Simulation summary

According to r2SCAN-D4//PBE0-D3(BJ), the gas-phase reaction CH2C(NH2)NH2 → CHCNH2 + NH3 (remark: not checked against measurements) has a ΔH_298K of reaction of 177.2 kJ mol⁻¹.
At the r2SCAN+rVV10 level, an M-phase (P21/c) HfO₂ (111) film with 5 layers of metal ions and vacuum on both sides (H₂O coverage of 3 per 49 Å² on each side) (remark: not checked against measurements; sensitive to the arrangement of H) shows a magnitude of the vacuum-level step across the film of 0.00 eV and a shift in bulk-based ionization potential from the bare-slab value (averaged over both surfaces) of -0.69 eV.
At the rev-vdW-DF2 level, Ge in place of one Mo atom 2.3 Å below the stepped Mo(321) surface (remark: this method missed its lab check on pure metals) shows a ΔE_sub (Ge from Ge(s), Mo to Mo(s)) of 0.23 eV and an energy of the impurity at this site relative to the same kind of site 4.0 Å deep (negative means more stable here) of 0.10 eV.
According to ωB97X-D3(BJ), gaseous RhHCl2(PF3)2 has a dipole moment μ of 5.29 D.